Calculated properties

[LAK] HgCdMg3SeTe4 (Cm) (remark: doubtful: it includes the strain energy of another functional's geometry): mixing energy relative to Cd4HgSeTe4 and Mg4HgSeTe4 in the Imm2 structure = -4.580 meV atom⁻¹